[ωB97M-V//PBE0-D3(BJ)] gas-phase reaction SnH3(SiH3) → SnH3 + SiH3: BDE_298 = 279.2 kJ/mol, Gibbs free energy change of the reaction at 298 K and 1 bar = 234 kJ/mol, Gibbs free energy change of the reaction at 500 K and 1 bar = 203 kJ/mol, Gibbs free energy change of the reaction at 700 K and 1 bar = 173 kJ/mol